DFT results

At the ωB97X-D3(BJ) level, gaseous NH2OH⁺ (doublet, cation of: hydroxylamine) shows a Hirshfeld charge on the OH group of 0.35 e, a Hirshfeld charge on the NH2 group of 0.65 e, a Hirshfeld spin population on the OH group of 0.37 and a Hirshfeld spin population on the NH2 group of 0.63.
According to ωB97X-D3(BJ), gaseous (CF3)2CHOH (name: hexafluoroisopropanol) has a Hirshfeld charge on the OH group of -0.02 e, a Hirshfeld charge on the CH group of 0.05 e, a Hirshfeld charge on each C atom that bears no H of 0.20 e and a Hirshfeld charge on each F atom of -0.07 e.
At the ωB97X-D3(BJ) level, gaseous HONO (name: nitrous acid) shows a Hirshfeld charge on the OH group of 0.04 e, a Hirshfeld charge on the N atom of 0.10 e and a Hirshfeld charge on the O atom that bears no H of -0.13 e.
At the ωB97X-D3(BJ) level, gaseous HO2⁺ (triplet, cation of: hydroperoxyl radical) shows a Hirshfeld charge on the OH group of 0.60 e, a Hirshfeld charge on the O atom that bears no H of 0.40 e, a Hirshfeld spin population on the OH group of 0.69 and a Hirshfeld spin population on the O atom that bears no H of 1.31.
According to ωB97X-D3(BJ), gaseous HONO⁻ (doublet, anion of: nitrous acid) has a Hirshfeld charge on the OH group of -0.33 e, a Hirshfeld charge on the N atom of -0.24 e, a Hirshfeld charge on the O atom that bears no H of -0.43 e, a Hirshfeld spin population on the OH group of 0.05, a Hirshfeld spin population on the N atom of 0.61 and a Hirshfeld spin population on the O atom that bears no H of 0.34.